{"formula": "FeNbSe4", "sg": "P-6m2", "case": "+1.2% biaxial strain in the (0001) plane", "xc": "rev-vdW-DF2", "V/N [Å3/atom]": 20.7}
{"formula": "Sc₂CuGeN₄", "sg": "No. 187", "xc": "DFT (PBE)", "V/N [Å3/atom]": 12.5}
{"formula": "Li₂ClBr", "sg": "No. 38", "xc": "HSE06@PBE", "calculated minimum direct band gap [eV]": 5.844}
{"formula": "K₂Mn₂F₇", "sg": "No. 74", "xc": "PBE+U", "largest local magnetic moment (spin contribution) [μB]": 4.640}
{"formula": "MnFe2Ni9", "sg": "P4/mmm", "case": "+1.6% biaxial strain in the (001) plane", "xc": "MEAM (force field)", "E_strain [meV atom⁻¹]": 4.480, "average in-plane stress (σxx + σyy)/2 (tensile > 0) [GPa]": 3.889}
{"formula": "B₄NPSb₂", "sg": "No. 160", "xc": "PET-MAD-S 1.6 (machine-learned potential)", "formation energy [eV/atom]": 0.39}
{"formula": "beta-NiGa", "xc": "DFT (PBE)", "mean density of states in a window of roughly ±0.2 eV centred on EF [states/eV per atom]": 0.445, "mean carrier speed at the Fermi energy [10⁵ m/s]": 6.855, "shear modulus (VRH average) [GPa]": 42.26, "Hill-averaged Young's modulus [GPa]": 116.0, "second-order elastic constant C11 [GPa]": 172.9, "second-order elastic constant C12 [GPa]": 142.1}
{"formula": "SnO", "case": "sheet, +1% in-plane biaxial strain", "xc": "DFT (PBE)", "calculated minimum direct band gap [eV]": 2.898}